Crystal, Symmetry, Functional, Remark, Result
Fe-Co-Pd compound FeCo6Pd, No. 156, HSE06 hybrid DFT, "doubtful: the run may have ended in a false, metastable or unconverged electronic or spin state", density of electronic states g(E) within roughly 0.2 eV on either side of the Fermi level 0.279 states/eV per atom; near-E_F spin polarization -21.84 %
Nb-Ru compound Nb2Ru, No. 139, optB88-vdW, -, density of electronic states g(E) within roughly 0.2 eV on either side of the Fermi level 0.959 states/eV per atom; average band velocity magnitude at E_F 4.147 10⁵ m/s